Calculated properties

We ran r2SCAN+rVV10 on a free-standing (010) film of 6 cation layers cut from antipolar orthorhombic (Pbca) ZrO2 (indexed on a 10.1 × 5.3 × 5.1 Å cell, with 2 H2O taken up on each face per 51 Å² cell) (remark: not checked against measurements; sensitive to the arrangement of H; the k-mesh can miss a band edge) and found that its ionisation energy (mean of both faces) is 7.09 eV, its electron affinity (mean of both faces) is 2.85 eV and its computed band gap (counting any surface states) is 4.23 eV.
We ran one-shot HSE06 on r2SCAN+rVV10 orbitals and geometries on a free-standing (100) film of 6 cation layers cut from antipolar orthorhombic (Pbca) Hf0.5Zr0.5O2 (indexed on a 10.0 × 5.2 × 5.1 Å cell, Hf and Zr in alternate planes, 1×2 cell, bare) (remark: not checked against measurements; the k-mesh can miss a band edge) and found that its ionisation energy (mean of both faces) is 8.15 eV, its electron affinity (mean of both faces) is 2.79 eV and its computed band gap (counting any surface states) is 5.36 eV.
We ran r2SCAN+rVV10 on an unsupported 5-cation-layer (111) slab cleaved from ferroelectric o-HfO2 (Pca21) (polar axis c, at +3% biaxial strain, with 1 × (OH⁻ added on the positive face and H⁺ added on the negative face) per 48 Å² cell) (remark: the same calculation in HSE06 missed its lab check; sensitive to the arrangement of H; the k-mesh can miss a band edge) and found that its ionisation energy (from the bulk band edge, polarization's positive face) is 7.11 eV and its ionisation energy (from the bulk band edge, polarization's negative face) is 6.23 eV.